DFT results

orthorhombic Cs2NbO2N (space group Pnma) by r2SCAN+rVV10 -> calculated band-gap energy 3.04 eV
tetragonal Ba2CaPbF8 (space group I4/mmm) by HSE -> calculated band-gap energy 6.17 eV
rhombohedral Cs4GeBr3Cl3 (space group R3c) by r²SCAN -> calculated band-gap energy 4.40 eV
InBi (space group P4/nmm) by rev-vdW-DF2 -> calculated band-gap energy 0.00 eV
cubic HoAgCdZn (space group F-43m) by r²SCAN (remark: 4f levels left out) -> calculated band-gap energy 0.00 eV
monoclinic WMo2Te6 (space group Cm) by HSE06+D3 -> calculated band-gap energy 1.00 eV
tetragonal BaMg2Ag2 (space group I4/mmm) by r²SCAN -> calculated band-gap energy 0.00 eV
monoclinic Lu2GeS4 (space group C2/m) by HSE -> calculated band-gap energy 2.36 eV
trigonal yttrium fluoride (space group P-3m1) by HSE -> calculated band-gap energy 9.86 eV
SmOs3B2 (space group P6/mmm) by r²SCAN (remark: 4f levels left out) -> calculated band-gap energy 0.00 eV
Sr2TeCl2 (space group P-3m1) by HSE -> calculated band-gap energy 3.87 eV
triclinic Cs3GaWO6 (space group P-1) by HSE -> calculated band-gap energy 4.99 eV